Computed values

Compound; Space group; System; Method; Remark; net spin moment [μ_B/atom]
Y2Ni2Se (yttrium nickel selenide); R-3m; (10-11) facet, 13.4 Å film; HISS; -; 0.08
AgCrP2S6; P2/c; -; HSE06; not the ground state; 0.30